Simulation summary

At the DFT-r2SCAN level, an In atom (bonded to 5 O; 2.11 Å from the defect) at an O vacancy (charge +2; the missing O was bonded to 2 In and 1 Zn; nearest metals In at 2.0 Å, In at 2.1 Å, Zn at 2.8 Å, Zn at 3.5 Å and Ga at 3.6 Å) in amorphous InGaZnO4 (remark: not checked against measurements; a learned potential made the glass; includes a lasting rearrangement of the glass; without the cell's charged background, about 0.2 eV higher per unit of positive charge; with the core hole its sign may differ) shows an In 1s binding energy shift in the initial-state approximation, relative to the In mean in the pristine film of -0.55 eV and an initial-state In 1s core-level binding energy shift relative to the same atom in the defect-free structure of 0.22 eV.